Calculated properties

At the DFT-r2SCAN level, orthorhombic ordered MgSe₀.₅Te₀.₅ in Pmn2₁ (ordering with Pm symmetry, 50% of pairs unlike) (remark: doubtful: a label or description may not fit the structure that was computed) shows a configurational energy (P3m1 ordering taken as zero) of -6.477 meV per atom. According to SevenNet-l3i5 (machine-learned potential), Zn3S2Se in P63mc (at 8 GPa) has an atomic volume of 19 Å3/atom. At the DFT-PBEsol level, rhombohedral Mn1 Ni1 S2 in R3̄m shows an atomic volume of 14 Å3/atom. According to HLE17, orthorhombic N2 O1 Ta1 Y1 in Ima2 has a direction-averaged hole mass mh (harmonic mean) of 1.736 mₑ. According to MS2, monoclinic Ag2 Cd1 S2 Se1 Sn1 Te1 in Cm (+2.4% uniaxial deformation along [010], cell otherwise fixed) has a theoretical band-gap energy of 0.1 eV. According to DFT (LDA), HfZrV2N4 in R3m has a theoretical band-gap energy of 0.0 eV. At the DFT-HSE06 level, rhombohedral Ag1 Au2 Sn1 in R3m (with the lattice vectors of Au₂CuSn) shows a theoretical band-gap energy of 0.0 eV. At the DFT-HSE06 level, monoclinic Ca1 Fe1 N2 Sr1 in C2/m (remark: not the ground state) shows a maximum atom-resolved spin moment of 1.884 μB.